Computed values

orthorhombic ordered TaW0.5Mo0.5S4 [Pmm2], neutral Ta-site vacancy (V_Ta) (site 2 of 2), 24-atom cell, chemical potentials of the pure elements; DFT-LDA (remark: doubtful: it includes the strain energy of another functional's geometry); defect formation enthalpy ΔHf: 6.85 eV